Q: What does r²SCAN give for La<sub>3</sub>LuAu<sub>4</sub>O<sub>4</sub> (space group I4mm, No. 107) (remark: doubtful: the gap is so narrow that the bands may be inverted)?
A: The hole mass (harmonic mean over directions) is 0.317 m_e.

Task: estimate the PBEsol result for YTa<sub>2</sub>Rh<sub>3</sub> (space group P4/mmm, No. 123).
Answer: energy of formation -0.48 eV per atom

Q: What does BEEF-vdW give for La<sub>2</sub>TeS (space group P6<sub>3</sub>/mmc, No. 194)?
A: The density of states within about 0.2 eV of the Fermi level is 0.429 states/eV per atom.

Task: estimate the r²SCAN result for Ta<sub>2</sub>VMo (space group Fm-3m, No. 225) (remark: without LO-TO splitting).
Answer: top optical phonon 243 cm⁻¹

Task: estimate the PBEsol result for Sc<sub>3</sub>In<sub>2</sub>Al<sub>2</sub>N<sub>7</sub> (space group R-3m, No. 166) (+2% biaxial strain in the (0001) plane, other dimensions held).
Answer: lowest optical phonon at the zone centre (negative if imaginary) 69.72 cm⁻¹

Task: estimate the revTPSS result for Bi2OTe2 (space group Cmc21).
Answer: mean electron mass 0.20 electron masses

Task: estimate the PBEsol result for chalcopyrite ZnSiP<sub>2</sub> (-3% uniaxial strain along [110]).
Answer: volume 18.4 Å³ per atom

Q: What does HSE12s give for Sr<sub>2</sub>CaInO (space group P4/mmm, No. 123)?
A: The elastic constant C44 is 46.55 GPa, the Poisson's ratio (Hill average) is 0.200, the longitudinal speed of sound in a polycrystal is 4.516 km/s, the transverse speed of sound in a polycrystal is 2.765 km/s and the elastic Debye temperature is 304.3 K.

Task: estimate the Stillinger-Weber (force field) result for Hg<sub>5</sub>Se<sub>4</sub>Te (space group R3m, No. 160) (+2.4% uniaxial strain along [0001]).
Answer: energy relative to the unstrained cell 2.876 meV/atom and uniaxial stress, positive in tension 1.331 GPa

Task: estimate the LDA result for La<sub>2</sub>InSn<sub>3</sub>Al<sub>4</sub> (space group Amm2, No. 38).
Answer: volume 23.5 Å³ per atom

Q: What does PBEsol+DMFT give for Pd3In (space group R-3m)?
A: The largest lasting moment of a d shell in the paramagnet is 0.028 μB, the largest instantaneous moment of a d shell is 0.672 μB and the mass enhancement of the quasiparticles is 1.053.

Q: What does SCAN+rVV10 give for ZnHfN<sub>2</sub> (space group P3m1, No. 156)?
A: The volume is 11.8 Å³ per atom.

Q: What does MS1 give for Ti2Si (space group P63/mmc)?
A: The volume is 15.1 Å³ per atom.

Q: What does r²SCAN give for MgSiSe<sub>3</sub> (space group R-3, No. 148)?
A: The energy of formation is -0.71 eV per atom.

Task: estimate the r²SCAN result for CsCaLaCl<sub>6</sub> (space group P312, No. 149) (on the lattice of CsCaLaBr6).
Answer: calculated smallest direct gap 5.092 eV

Task: estimate the SevenNet-0 (machine-learned potential) result for Ba<sub>4</sub>SbBiO (space group I4mm, No. 107).
Answer: shear modulus (Hill average) 12.04 GPa, Young's modulus (Hill average) 31.98 GPa, elastic constant C11 45.38 GPa, elastic constant C12 21.85 GPa, elastic constant C13 23.80 GPa and elastic constant C33 48.84 GPa